Crystal, Symmetry, Method, "Calculated smallest direct band-gap energy Eg,dir [eV]"
ZnMn2O3, C2/m, HSE06, 1.96